Computed values

Crystal & Symmetry & Case & Functional & Result \\
\hline
Cu2AlBSe4 & I-4 & partner: Ag(001), face: (1 0 2) & r2SCAN & W_adh with Ag(001) (DFT, r²SCAN) 0.43 J/m2; adhesion-to-cohesion ratio for contact with silver (001) at the r²SCAN level 0.22 \\
Zr3SiO8 & I-42m & partner: Ag(001), face: (1 1 2) & r2SCAN & W_adh with Ag(001) (DFT, r²SCAN) 0.45 J/m2 \\
half-Heusler ScPtSb & F-43m & - & r2SCAN & W_adh with Ag(001) (DFT, r²SCAN) 1.33 J/m2; interface energy γ_int with the (001) face of silver from r²SCAN 1.07 J/m2; adhesion-to-cohesion ratio for contact with silver (001) at the r²SCAN level 0.66 \\
LiTa3O8 & C2/c & partner: Ag(001), face: (1 1 0) & r2SCAN & W_adh with Ag(001) (DFT, r²SCAN) 0.19 J/m2; adhesion-to-cohesion ratio for contact with silver (001) at the r²SCAN level 0.10; interface energy γ_int with the (001) face of silver from r²SCAN 1.81 J/m2 \\